Calculated properties

Compound, Symmetry, Functional, Result
La3Zn3Si, Imm2, DFT-r2SCAN, C44 25.3 GPa; C55 25.6 GPa; C66 32.5 GPa
Rh3Ir5, P4/mmm, DFT-r2SCAN, C11 649 GPa; C12 151 GPa; C13 230 GPa; C33 552 GPa; C44 242 GPa; C66 168 GPa
ZnAuF6, P21/c, DFT-r2SCAN, C46 1.5 GPa
Ca3MnFe2O8, P21, r2SCAN+U, C11 265 GPa; C12 99.7 GPa; C13 128 GPa; C22 238 GPa; C23 96.7 GPa; C33 244 GPa
VMnNiPt, Pmmm, DFT-r2SCAN, C44 138 GPa; C55 147 GPa; C66 153 GPa
Nb2Co2Al, P4/mbm, DFT-r2SCAN, C11 271 GPa; C12 134 GPa; C13 129 GPa; C33 272 GPa; C44 97.5 GPa; C66 93.1 GPa
A-site-ordered perovskite SrCu3Sn4O12, -, DFT-r2SCAN, C11 354 GPa; C12 121 GPa; C44 87.4 GPa
Sc3MgAg, Cmcm, DFT-r2SCAN, C11 98.6 GPa; C12 53.8 GPa; C13 37.5 GPa; C22 76.7 GPa; C23 56.6 GPa; C33 98.4 GPa